First-principles data

formula  space group  case  theory  remark  result
wurtzite GaN  P6$_3$mc, No. 186  beryllium at an interstitial site (Be$_\text{i}$), in the q = +2 charge state  r2SCAN meta-GGA  such values missed their lab check  initial-state E$_B$(defective) − E$_B$(pristine) for N 1s, averaged over 3 atoms 1.7 Å from the defect center 1.44 eV; initial-state E$_B$(defective) − E$_B$(pristine) for N 1s, averaged over 3 atoms 3.0 Å from the defect center 0.79 eV; initial-state E$_B$(defective) − E$_B$(pristine) for N 1s, averaged over 3 atoms 3.4 Å from the defect center 0.84 eV
β-Si$_3$N$_4$  -  silicon-on-nitrogen antisite defect paired with a magnesium dopant on a silicon site (SiN–MgSi), +1 charge state, on the 3-fold coordinated N site (N–Si = 1.73 Å)  r2SCAN meta-GGA  such values missed their lab check  N 1s binding energy shift relative to defect-free bulk in the initial-state approximation (single atom 1.8 Å from the defect centre) 0.64 eV; initial-state E$_B$(defective) − E$_B$(pristine) for N 1s, averaged over 2 atoms 1.9 Å from the defect center 0.55 eV; N 1s binding energy shift relative to defect-free bulk in the initial-state approximation (single atom 2.9 Å from the defect centre) 1.31 eV; initial-state E$_B$(defective) − E$_B$(pristine) for N 1s, averaged over 2 atoms 3.1 Å from the defect center 0.92 eV; initial-state E$_B$(defective) − E$_B$(pristine) for N 1s, averaged over 2 atoms 3.4 Å from the defect center 0.67 eV; N 1s binding energy shift relative to defect-free bulk in the initial-state approximation (single atom 3.5 Å from the defect centre) 0.55 eV